| compound | symmetry | system | functional | result |
|---|---|---|---|---|
| Ba3 Lu4 O9(01-12) surface | R32, #155 | BaO termination above O, from the bulk band edges | HSE06 | electron affinity χ 0.2 eV |
| Ba2 Ca1 O6 Ru1(110) surface | Fm-3m, #225 | 2 O termination above Ba2CaRuO2 | r2SCAN | workfunction 4.3 eV |
| ordered In0.5Al0.5N | I-42d, #122 | substitutional Tb on the In site, assuming phase equilibrium with the bulk decomposition products | r²SCAN with HSE06 band edges | energy of defect formation with the Fermi level at the gap centre 0.95 eV |
| Ag2CrO2(PO4) | C2/m | - | r²SCAN+U | μ_Cr 0.90 Bohr magnetons |